Simulation summary

Formula, Symmetry, Case, Functional, Energy relative to the unstrained structure [meV/atom], Stress along the uniaxial loading direction (positive for tension) [GPa]
antifluorite magnesium silicide, -, [111] axis strained uniaxially by +1%, RPBE, 0.684, 0.993
hexagonal zinc telluride, "P63mc, no. 186", [0001] axis strained uniaxially by +2.4%, LDA, 4.567, 2.230